First-principles data

When neutral P on the As site (site 3 of 4) in In7PAs4Sb2 [P1] (28-atom supercell, referenced to the pure elements) is calculated with HSE (remark: doubtful: it includes the strain energy of another functional's geometry), the E_f is 0.13 eV. We ran MS-B86bl on a Bi substitutional on Te in MgTe [R-3m] (substituted fraction x = 1/14) and found that its net magnetic moment of the simulation cell (spin only) is 0.999 μB and its max. atomic spin moment m_s is 0.279 μB. When the (100) face of BiSnAg [I4mm] (8.4 Å slab) is calculated with r²SCAN (remark: doubtful: it includes the strain energy of another functional's geometry), the surface energy σ is 0.44 J/m^2. When an In substitutional on Cd (site 2 of 2) in ZnCd2Se3 [P3m1] (substituted fraction x = 1/8) is calculated with r2SCAN+D3(BJ)-ATM, the ΔE_sub is 1.01 eV. We ran rev-vdW-DF2 on a Br substitutional on Te (site 4 of 4) in Ga3In5Te4Se4 [Pm] (substituted fraction x = 1/8) (remark: doubtful) and found that its net magnetic moment of the simulation cell (spin only) is 0.111 μB and its max. atomic spin moment m_s is 0.014 μB. We ran r²SCAN on the (110) face of PdNbTiHf [P4mm] (9.2 Å slab) and found that its mean distance to the closest neighbouring atom is 2.705 angstrom, its extent of the slab's atomic coordinates along the surface normal is 7.045 angstrom and its smallest interatomic separation is 2.664 angstrom. When a neutral Ti monovacancy in RuV2Ti [F-43m] (32-atom host supercell) is calculated with r²SCAN, the DOS within ~0.4 eV of E_F is 1.171 states/eV per atom. When As substituting for In in InTe [Fm-3m] (3.7% As) is calculated with HSE (remark: doubtful), the DOS within ~0.4 eV of E_F is 0.395 states/eV per atom. We ran r²SCAN on Al6In5CdN12 [Pmm2] (two widely spaced dopants) and found that its binding energy E_b of the defect pair (negative for attraction) is -0.041 eV. We ran AM05 on Ti2Ge [P4/nmm] and found that its DOS within ~0.4 eV of E_F is 0.880 states/eV per atom. We ran r²SCAN on GaZnAgS3 [P1] and found that its length of lattice vector a is 3.796 angstrom, its unit-cell parameter b is 5.662 angstrom, its cell length c is 6.736 angstrom, its theoretical density is 4.505 g cm⁻³, its mean distance to the closest neighbouring atom is 2.317 angstrom and its mean interatomic distance between gallium and its 4 nearest neighbouring atoms is 2.298 angstrom. We ran GGA-PBEsol on the (110) face of K2CsSb [Fm-3m] (12.1 Å slab) and found that its electron affinity χ is 2.05 eV. Experiment gives K2CsSb (Fm-3m) an electron affinity of 1.1 eV. We ran GGA-PBEsol on BaSeS [Cc] and found that its polycrystalline transverse sound velocity is 1.659 km/s and its Debye temperature from elastic constants is 178.5 K. We ran GGA-PBEsol on YGe2TaO8 [I-4m2] and found that its bulk modulus K is 200 GPa. We ran PBEsol+DMFT on an isolated sheet of NiSe2 [P-3m1] (5L) and found that its long-time d-shell moment in the paramagnet (maximum over sites) is 0.082 μB, its largest instantaneous d-shell moment m_inst is 1.090 μB and its effective mass enhancement is 1.132. When a Si substitutional on Ga (next to 12 Ga) in Ga7Hf [Fm-3m] (substituted fraction x = 1/28) is calculated with r²SCAN, the length of lattice vector a is 8.202 angstrom, the ⟨d⟩ from the doped site to its 12 NNs is 2.853 angstrom and the ΔV_atom/V_atom is -0.600 %. When the (010) face of Ni2TiNa2S4 [C2/m] (3.5 Å slab) is calculated with r²SCAN, the surface energy σ is 0.41 J/m^2. We ran SCAN+rVV10 on the (100) surface of ZrSi2 [Cmcm] (5.5 Å film) and found that its DOS within ~0.2 eV of E_F is 0.750 states/eV per atom. When the (11-20) face of HfSc3C2S2 [P3m1] (8.5 Å slab) is calculated with r2SCAN+D3(BJ)+SOC, the work function Φ is 3.33 eV. We ran r²SCAN on GaY3Se2 [Immm] and found that its DOS within ~0.2 eV of E_F is 0.205 states/eV per atom. When the (100) surface of Si2CSn [Fmm2] (9.2 Å film) is calculated with HSE, the theoretical E_g^dir is 1.202 eV. We ran r²SCAN on a neutral Sb-on-Ga antisite (site 2 of 3) in Ga5As4Sb [I-4m2] (30-atom cell) and found that its average outward relaxation of the first-neighbor shell around the defect is 0.279 angstrom and its displacement d_max of the most displaced host atom is 0.279 angstrom. When the (001) face of RbO3 [P2_1/c] (11.2 Å slab) is calculated with HSE, the theoretical E_g^dir is 1.352 eV. When the (100) face of BiSr4Te2Br [I4/mmm] (9.9 Å slab) is calculated with r²SCAN, the electron affinity χ is 2.21 eV.